compound, symmetry, method, lowest optical phonon at the zone centre (negative if imaginary) [cm⁻¹]
Co4ZnIn3, P4/mmm, PBEsol, 81.47